Sr2PdNpO6 (C2/m) was studied in r²SCAN, where its magnetic moment per atom equals 0.00 Bohr magnetons per atom. KTlMnCl4 (P21/m) was studied in r2SCAN+U+rVV10, where its EFG tensor eigenvalue Vzz for Mn equals 1.56 ×10²¹ V/m², its EFG asymmetry parameter η at the Mn site equals 0.70, its Mn quadrupolar coupling magnitude equals 12.4 MHz and its max. NQR freq. (Mn) equals 3.45 MHz.